Computed values

## rock salt MgO
HSE03 results
calculated band gap: 6.15 eV
measured: band gap = 7.7 eV (approximate)

## SiGe in R-3m, rhombohedral, substitutional As on the Si site, substitution level 1/14
MACE-MPA-0+D3(BJ) (machine-learned potential) results
substitution energy: -0.01 eV

## Al5As3Sb2 in R3m, rhombohedral
GGA-PBE results
density: 3.841 g/cm³
mean distance to the nearest neighbour: 2.523 Å
lattice constant a: 4.191 Å
lattice constant c: 51.43 Å
mean distance from Al to its 4 nearest neighbours: 2.570 Å

## Ti4MoN5 in C2/m, monoclinic
r2SCAN meta-GGA results
lattice constant a: 10.01 Å
lattice constant b: 2.994 Å
lattice constant c: 7.425 Å